Simulation summary

Crystal  System  Theory  Fluorine-magnesium distance in the transition-state geometry, for the bond that forms [Å]  Molybdenum-oxygen distance in the transition-state geometry, for the bond that forms [Å]  r(Mo-F) at the TS, bond broken [Å]  Lower bound on ν‡, the imaginary frequency at the saddle point [cm-1]
unpassivated MgO(100) surface  ligand transfer O* + MoF6 → O-MoF5* + F*, which hands F to a top Mg atom (originally bonded to 5 O), 1.41 nm² cell  r²SCAN+rVV10  2.42  1.81  3.14  142